First-principles data

With r2SCAN, we obtain for trigonal NaSi2N3 (P3_1, trigonal) a strain at the best match to GaN(0001) that keeps its symmetry of 0.8 %, a smallest cell that fits GaN(0001) within 2% of 26 Å², a strain at the best simple match to GaN(0001) that keeps its symmetry of 0.8 % and a strain at the best simple match to GaN(0001) of 0.8 %.